DFT results

diamond cubic Si (Fd-3m), Sb on Si's site next to interstitial F, net spin 0 μB at charge +2 and 1 μB at charge +1 | DFT (r2SCAN) (remark: one charge is never the lowest (negative U); the pair isn't bound at some charges; this method missed its lab check) | transition level above valence band (+2/+1): 0.48 eV | transition level below conduction band (+2/+1): 0.30 eV